First-principles data

Within r²SCAN+rVV10 on r²SCAN geometries, interstitial Zn in a-SiCN:H with 39 at.% H (charge state q = +2, electron chemical potential at midgap, average over the cells' most stable sites) (remark: not checked against measurements; the glass is a bond-switching model; the glass settled further in some cells) is found to have a solution energy (against bulk Zn) of 3.10 eV and a solution energy (against a free Zn atom) of 1.42 eV. The band of the Al-N stretch of NH2 bonded to Al and Mo (mixed with the rock of NH2 bonded to Al and Mo; wag of NH2 bonded to Al; one mode per cell) at the reacting site after the step N-H* + MoO2Cl2 → N-MoO2Cl* + HCl on AlN(10-10) slab with a single H adsorbed on every top-layer N and a single NH2 on every top-layer Al (simulation cell of 0.9 nm²) was studied in PBEsol (remark: not checked against measurements; the product may have lower forms), where its infrared intensity (per cell, field normal to the surface) equals 0.2 km/mol. Within HSE06, Ti3B4 (Immm) (remark: not checked against measurements) is found to have a ballistic conductance per area (across the (001) plane) of 0.363 ×10¹⁵ S/m², a ballistic conductance per area (across the (100) plane) of 0.701 ×10¹⁵ S/m², a ballistic conductance per area (across the (010) plane) of 0.398 ×10¹⁵ S/m², a ballistic conductance per area (across the (110) plane) of 0.591 ×10¹⁵ S/m², a ballistic conductance per area (across the (101) plane) of 0.690 ×10¹⁵ S/m² and a ballistic conductance per area (across the (011) plane) of 0.400 ×10¹⁵ S/m². Within ωB97X-D3(BJ), gaseous Ru(allyl)Br⁺ (quartet, cation of: (allyl)bromoruthenium) (remark: a ground state's spin is unsure) is found to have a Hirshfeld charge on the Ru atom of 0.68 e, a Hirshfeld charge on the allyl ligand of 0.37 e, a Hirshfeld charge on the Br atom of -0.04 e, a Hirshfeld spin population on the Ru atom of 2.60, a Hirshfeld spin population on the allyl ligand of 0.06 and a Hirshfeld spin population on the Br atom of 0.34. Within ωB97X-D3(BJ), gaseous AlH2Br⁺ (doublet, cation of: bromodihydridoaluminium) is found to have a zero-point energy of 0.338 eV. the Σ3 (110)/(114)[1-10] asymmetric tilt grain boundary in L12 Al3Sc was studied in r2SCAN (remark: a lower structure may exist), where its radius of the largest interstitial hole, to the nearest nucleus equals 2.19 Å. Within binary-encounter-Bethe (BEB) theory on Hartree-Fock orbitals with an ωB97M-V threshold, gaseous TiCl4 (name: titanium tetrachloride) (remark: not checked against measurements; Hartree-Fock's electronic state may differ from DFT's) is found to have a peak total electron-impact ionization cross section of 14.7 Å² and an electron energy at the peak of the ionization cross section of 73 eV. An O atom (neighbours In at 2.09 Å (which has 4 O), In at 2.19 Å (5 O), In at 2.37 Å (6 O), In at 2.46 Å (6 O); 2.35 Å from the defect) at an O vacancy (charge +1; the missing O was bonded to 4 In; nearest metals In at 2.0 Å, In at 2.2 Å, In at 2.3 Å, In at 2.7 Å and In at 3.4 Å) in In2O3 with an amorphous structure was studied in HSE06 on r²SCAN geometries (remark: a learned potential made the glass; it may ionize in a larger cell; this form is never the stable one in HSE06), where its net s spin on the atom (in its PAW sphere) equals 0.005 electrons and its net p spin on the atom (in its PAW sphere) equals 0.043 electrons. The reaction Ga(C2H5)3(g) + H* → Ga(C2H5)2* + C2H6(g) (exchange with a surface group; the molecule's C atom bonds to the surface group's H atom, and the rest of the molecule stays on the surface) at a surface P atom on InP(001) 2×2 surface under H coverage (dimers with one H each, 1.39 nm² simulation cell) was studied in ωB97M-V//r²SCAN+rVV10 (remark: not checked against measurements), where its activation barrier (from the adsorbed state) equals 1.23 eV, its transition-state energy (relative to the separated reactants) equals -0.09 eV and its reverse barrier (from the adsorbed products) equals 1.39 eV. the post-reaction complex for the gas-phase ligand metathesis Ta(CH3)3Cl2 + Al(CH3)3 → Ta(CH3)4Cl + Al(CH3)2Cl (multiplicity: singlet) was studied in ωB97X-D3(BJ), where its Al-Cl distance (bond that the reaction forms) equals 2.27 Å and its Al-Cl Mayer bond order (bond that the reaction forms) equals 0.66. Within HSE06-D3(BJ)//r²SCAN+rVV10 with a CCSD(T) cluster correction, the etch step (*Ge)2(*GeH)GeH + H2O(g) → (*Ge)2(*GeH)Ge(OH) + H2(g) (H2O replacing H) on H-Ge(100) surface (2×1, 1 H on each dimer atom) (in-plane cell area of 1.28 nm²) (remark: r2SCAN+rVV10 missed its lab check on barriers) is found to have an activation barrier (from the adsorbed state) of 2.20 eV, a transition-state energy (relative to the separated reactants) of 1.99 eV, a reverse barrier (from the adsorbed products) of 1.97 eV and an overall barrier (largest rise from any state to a later one, desorption included) of 2.20 eV. Within transition-state theory on rev-vdW-DF2//r²SCAN+rVV10, the reaction N-H* + B2H6 → N-B2H5* + H2 on a-Si2N2O with NH2, OH and NH surface densities of 1.7, 3.4 and 3.4 nm⁻² (1.18 nm² surface unit cell, gas-phase pressure of 10 Pa) (remark: this method missed its lab check on sticking probabilities; a lower path may exist; its edge-sharing tetrahedra may be unusually reactive; one patch of a glass that a learned potential made; other bonds change too; the slab has a lower form; with estimated vibrations) is found to have a log10 of the net rate per site in s⁻¹, ignoring competing reactions (150 °C) of -9.1, a log10 of the net rate per site in s⁻¹, ignoring competing reactions (250 °C) of -7.2, a log10 of the net rate per site in s⁻¹, ignoring competing reactions (350 °C) of -5.9 and a log10 of the net rate per site in s⁻¹, ignoring competing reactions (450 °C) of -4.9. gaseous SF4 (name: sulfur tetrafluoride) was studied in r²SCAN-D4//ωB97X-D3(BJ), where its adiabatic ionization energy equals 11.44 eV. Within LC-ωPBE-D3(BJ)/SMD//B3LYP-D4, the conversion of HF and SiH(OH)2(GeH3) to SiHF(OH)2 and GeH4 in an aqueous medium (1 M undissociated species in pure water, implicit solvent only) (remark: checked against only a few measurements; the continuum hydrates HF too weakly) is found to have a Gibbs energy of reaction at 25 °C of -139.3 kJ/mol. the gas-phase reaction BH2N(CH3)2 → BN(CH3)2 + H2 was studied in ωB97M-V//PBE0-D3(BJ) (remark: this method missed its lab check on main-group barriers), where its activation enthalpy at 298 K (one step) equals 381.1 kJ/mol. A Si atom (in ClH2OSi; bonded to H, O and Cl, and to O of the surface) of the adsorbed product of the step O-SiHCl2* + H2O → O-SiHCl(OH)* + HCl (earlier: SiHCl3 binds at O-H and loses Cl as HCl) on α-cristobalite SiO2(101) with 4.9 single silanols per nm² (coverage 0.61 per nm²) was studied in HSE06 ΔSCF on r²SCAN+rVV10 geometries (remark: not checked against measurements; the product may have lower forms), where its core-level Si 2p3/2 binding-energy shift (relative to Si bonded to H and 3 Cl in gaseous SiHCl3) equals -1.06 eV. Within scalar-relativistic r²SCAN, an isolated neutral He–Tl atom pair (best candidate found for the electronic ground state) is found to have a highest occupied orbital energy (0.8 Å apart) of -4.27 eV, a highest occupied orbital energy (0.9 Å apart) of -3.99 eV, a highest occupied orbital energy (1 Å apart) of -3.73 eV, a highest occupied orbital energy (1.1 Å apart) of -3.53 eV, a highest occupied orbital energy (1.2 Å apart) of -3.37 eV and a highest occupied orbital energy (1.3 Å apart) of -3.24 eV. Within LAK on r²SCAN geometries, an In atom (bonded to 5 O; 3.69 Å from the defect) at an O vacancy (charge +2; the missing O was bonded to 1 In, 1 Ga and 1 Zn; nearest metals Ga at 2.1 Å, In at 2.5 Å, Zn at 2.5 Å, In at 3.3 Å and Ga at 3.4 Å) in low-density amorphous structure of InGaZnO4 at 4.75 grams per cubic centimetre (remark: such values missed their lab check, which had only other elements; a learned potential made the glass; the sign means little, as η is near 1) is found to have a quadrupole coupling C_Q of ¹¹⁵In of -133 MHz. gaseous As(tBu)Cl2⁺ (doublet, cation of: (tert-butyl)dichloroarsine) was studied in ωB97X-D3(BJ), where its zero-point energy equals 3.387 eV. The initial uptake of MoO2Cl2 after the inhibitor (dimethylamino)trimethylsilane (100 Pa; a layer with a one-molecule gap in each cell wherever it stays) on bare Co(0001) versus amorphous HfO2 with 6.7 OH per nm² (precursor at 10 Pa) was studied in transition-state theory on optB88-vdW//r²SCAN+rVV10 (no better than guessing on published processes) (remark: r2SCAN+rVV10 missed its lab check on sticking probabilities; first steps on ideal surfaces, not a film's selectivity; one patch of a glass that a learned potential made; this approach missed its lab check on selectivity; uptake on Co(0001) is rough), where its log10 of the uptake rate on Co(0001) over that on HfO2 (250 °C) equals 0.0. Mo-site Os in free-standing 2H-MoS2 single layer was studied in dielectric-dependent range-separated hybrid r²SCAN (remark: such values missed their lab check), where its transition level above valence band (0/-1) equals 2.55 eV, its transition level below conduction band (0/-1) equals 0.20 eV and its transition level relative to the vacuum level (0/-1) equals -4.11 eV. gaseous Zr(OtBu)2 (name: bis(tert-butoxo)zirconium) was studied in ωB97X-D3(BJ), where its Zr-O distance (center to ligand) equals 1.897 Å and its O-Zr-O angle equals 124 degrees. A Sb_Al center in ScAl7N8 (#8) (ordered compound, not a random alloy, Wyckoff site 2a, 4 × N at d_avg = 1.91 Å) was studied in r²SCAN with HSE06 band edges (remark: the host's gap may be too narrow), where its transition level above valence band (0/-1) equals 4.26 eV, its transition level below conduction band (0/-1) equals 1.08 eV, its transition level above valence band (-1/-2) equals 4.52 eV and its transition level below conduction band (-1/-2) equals 0.83 eV. an isolated slab with 6 metal-atom layers built from bulk P21/c ZrO2 in the (001) orientation (1 H2O(ads) per side per cell, cell area 27 Å²) was studied in one-shot HSE06 on r²SCAN+rVV10 orbitals and geometries (remark: not checked against measurements; sensitive to the arrangement of H), where its change in ionisation energy from the bare film (from the bulk band edge, mean of both faces) equals -0.55 eV.